Task: estimate the r2SCAN+rVV10 result for Ba2Pd (space group P6_3mc).
Answer: imaginary dielectric function ε_2 (interband only) at 0.5 eV 36, imaginary dielectric function ε_2 (interband only) at 0.75 eV 25, imaginary dielectric function ε_2 (interband only) at 1 eV 23, imaginary dielectric function ε_2 (interband only) at 1.25 eV 17, imaginary dielectric function ε_2 (interband only) at 1.5 eV 10 and imaginary dielectric function ε_2 (interband only) at 2 eV 10

Q: What does r2SCAN+rVV10 give for CrSb2Se4 (space group C2/m)?
A: The magnetization is 0.26 T and the spin polarization ratio at the Fermi level is 100 %.

Task: estimate the r²SCAN result for BaNi5InP2 (space group P4/mmm).
Answer: average volume per atom 15.8 Å³ per atom

Q: What does r2SCAN+rVV10 give for Ag2TeS (space group Cm)?
A: The hole effective mass m_h* at 3° to the [10−1] axis is 0.32 m0, the hole effective mass m_h* at 17° to the [101] axis is 0.82 m0 and the hole mass along the b-axis is 1.4 m0.